DFT results

Formula & Space group & Case & Theory & Nearest-neighbor Cu-P distance (charge state -2) [Å] & off-center distance of the Cu dopant, charge state -2 [Å] \\
\hline
GaAl3P4 & P-43m & Cu on Ga's site, an ordered alloy & r²SCAN & 2.30 & 0.01 \\